{"compound": "monoclinic K3Al4(PO4)2F9", "space_group": "No. 11", "method": "r²SCAN", "oxygen 2p occupation number per atom": 5.1, "oxygen 2p band centre (filled states only, valence band top at zero) [eV]": -2.60, "fluorine 2p occupation number per atom": 5.7, "fluorine 2p band centre (filled states only, valence band top at zero) [eV]": -3.77}
{"compound": "Ca2Ni3CuSi4", "space_group": "P-4m2", "method": "r²SCAN", "absorption cross section per unit volume of a small sphere in water from 400 to 700 nm [μm²/μm³]": 29, "absorption cross section per unit volume of a small sphere in water from 700 to 1350 nm [μm²/μm³]": 5.2}
{"compound": "orthorhombic BaGa2O4", "space_group": "No. 40", "method": "r²SCAN shifted to the HSE06 gap", "refractive index n (λ → ∞)": 1.75, "optical dielectric constant": 3.07, "index of refraction at 589 nm": 1.78, "birefringence in the long-wavelength limit": 0.026, "double refraction for 589 nm light": 0.027, "νd": 42}
{"compound": "tetragonal TaNb6Pd", "space_group": "No. 139", "method": "r²SCAN", "PDOS(EF) of tantalum 5d orbitals per eV per atom of Ta": 0.87, "PDOS(EF) of niobium 4d orbitals per eV per atom of Nb": 0.66, "PDOS(EF) of palladium 4d orbitals per eV per atom of Pd": 0.26}